First-principles data

SbNiO3 (Pnma) was studied in PET-OMat-S (machine-learned potential) (remark: not the ground state), where its V/N equals 11 Å³ per atom.